{"formula": "amorphous In-Ga-O with In:Ga = 1:2", "case": "In atom (bonded to 5 O at 2.09 to 2.20 Å), defect-free, quenched sample 7", "xc": "HSE06 on r2SCAN geometries", "remark": "such values missed their lab check, which had only other elements; a learned potential made the glass", "QCC C_Q for In-115 [MHz]": -59}
{"formula": "amorphous In-Ga oxide (In:Ga = 2:1)", "case": "In atom (bonded to 5 O; 3.33 Å from the defect) at an O vacancy holding one H (charge +1; as H on metal; the missing O was bonded to 2 In and 1 Ga; nearest metals Ga at 1.9 Å, In at 2.1 Å, In at 2.7 Å, In at 3.3 Å and In at 3.5 Å)", "xc": "LAK on r2SCAN geometries", "remark": "such values missed their lab check, which had only other elements; a learned potential made the glass", "QCC C_Q for In-115 [MHz]": 142}
{"formula": "amorphous In-Ga-O with In:Ga = 3:1", "case": "In atom (bonded to 6 O at 2.03 to 2.33 Å), defect-free, quenched sample 8", "xc": "r2SCAN", "remark": "such values missed their lab check, which had only other elements; a learned potential made the glass", "QCC C_Q for In-115 [MHz]": 184, "quadrupolar asymmetry parameter ηQ": 0.56}
{"formula": "amorphous In-Ga-Zn oxide (In:Ga:Zn = 1:3:6)", "case": "In atom (bonded to 5 O; to 6 O without the defect; 2.46 Å from the defect) at an O vacancy holding one H (charge +1; as H on metal; the missing O was bonded to 3 In and 1 Zn; nearest metals In at 2.2 Å, In at 2.5 Å, Zn at 2.5 Å, In at 2.5 Å and In at 3.0 Å)", "xc": "HSE06 on r2SCAN geometries", "remark": "such values missed their lab check, which had only other elements; a learned potential made the glass", "QCC C_Q for In-115 [MHz]": -224}